BLYP gives neutral V_Pt in tetragonal Mn1 Ni5 Pt4 (P4/m) (30-atom cell) a DOS near E_F (about ±0.4 eV) of 1.315 states/eV per atom, a spin polarization ratio near the Fermi energy of -23.36 %, a cell spin magnetic moment of 23.02 Bohr magnetons and a max. atomic spin moment m_s of 3.337 Bohr magnetons. MS-PBEl gives a (110)-oriented surface of tetragonal Al3 Co2 Nb1 (P4/mmm) (6.0 Å film) a workfunction of 4.44 eV. HSE06 hybrid DFT gives Cl_N (site 3 of 3) in trigonal C1 N1 Nb1 Ta1 (P3m1) (1 in 12) a substitutional energy of 5.05 eV. DFT (PBEsol) gives a (010)-oriented surface of orthorhombic Pd2 S2 Y7 (Imm2) (14.9 Å film) a surface energy per unit area of 1.50 J m⁻². r²SCAN+SOC gives Ta_Sc in tetragonal In5 Pd1 Sc1 (P4/mmm) (1 in 4) (remark: doubtful: it includes the strain energy of another functional's geometry) a substitutional energy of 3.11 eV. r2SCAN meta-GGA gives orthorhombic Ta5 W1 (Cmmm) a unit-cell parameter a of 4.633 Å, a lattice parameter b of 13.99 Å, a cell length c of 3.265 Å, a density of 17.08 g/cc, a mean nearest-neighbour distance of 2.811 Å and a minimum nearest-neighbour distance of 2.786 Å. mBEEF predicts that a (110)-oriented surface of tetragonal Mg1 Se3 Y2 (I4/mmm) (11.2 Å film) has a DOS near E_F (about ±0.2 eV) of 0.367 states/eV per atom. MACE-MPA-0 (machine-learned potential) gives hexagonal Al1 Ba2 (P-62m) a formation energy of -0.03 eV per atom.